crystal, space group, system, method, remark, result
tetragonal Ti4SbN4, "I4/mmm, No. 139", -, "r2SCAN, for the best-conducting or the mean polarisation", above a zero of ε1 at 3.21 eV that is too damped to count, lowest plasmon energy (best-conducting or mean polarization) 13.47 eV
Pt6Si5, P21/m, -, r2SCAN, -, rigidity modulus 78 GPa; Young's modulus (Y) 207 GPa
monoclinic Ni2RhIr2, "Cm, No. 8", -, r2SCAN+rVV10, -, "hyperbolic window width ΔE 0.00 eV; metric chroma (C*) 2; L* 90; CIE a* 0.00; b* color value (+ yellow, − blue) 2; smallest eigenvalue of the plasma frequency tensor 3.90 eV"
rhombohedral KMoF7, "R3, No. 146", -, r2SCAN+rVV10, -, V/N 13.3 A^3/atom
GaAlF6, C2/m, -, r2SCAN, -, E_f -3.37 eV per atom
Ra2SiO4, C2/m, -, r2SCAN, -, r2SCAN high-frequency relative permittivity 3.36
monoclinic copper(II) titanate, "Cc, No. 9", -, r2SCAN+U, -, rigidity modulus 61 GPa; Young's modulus (Y) 162 GPa
orthorhombic Na2GeS3, "Cmc2_1, No. 36", -, r2SCAN, -, "electron density-of-states effective mass 3.00 m₀; m*_DOS,h 2.61 m₀; minimum CB to CB+1 separation ΔE_min around the CBM 0.00 eV; smallest principal value of the conduction-band effective mass tensor 1.16 m₀; heaviest principal electron mass 1.51 m₀; splitting between the spin-up and spin-down conduction band minima 0.00 eV"
Li3MgHf12N16, Amm2, -, r2SCAN, -, V/N 11.1 A^3/atom
cubic La4O3N, "Pm-3m, No. 221", -, r2SCAN, -, K0 134 GPa
YZr2N3, I4/mmm, -, r2SCAN, -, K0 222 GPa
tetragonal HgZn3Te4, "I-42m, No. 121", (110)-oriented surface, r2SCAN+rVV10, -, surface formation energy 0.39 J/m^2
HfZrCl8, Cc, -, r2SCAN+rVV10, -, E_f -2.12 eV per atom
monoclinic Ga5As5H5IBr4, "Cm, No. 8", -, "r2SCAN+rVV10 with independent particles and HSE06's gap, where absorption reaches 1 per μm", -, photon energy at α = 1 × 10⁴ cm⁻¹ 1.87 eV
monoclinic tungstia, "Cc, No. 9", -, "r2SCAN+U, harmonic", -, "r2SCAN+U frequency of the lowest zone-center optical mode (imaginary reported as negative) 52 1/cm; ω_max(Γ) (r2SCAN+U, no LO-TO splitting) 1006 1/cm; wavenumber of the softest cell-doubling mode from r²SCAN+U (negative when imaginary) 33 1/cm; wavenumber of the largest imaginary mode at the r²SCAN+U level (written as negative, 0 if absent) 0 1/cm; highest r2SCAN+U phonon frequency 1014 1/cm; r²SCAN+U mean phonon frequency ⟨ω⟩ 412 1/cm"
orthorhombic MgVO3, "Cmcm, No. 63", -, r2SCAN+U, -, E_f -2.75 eV per atom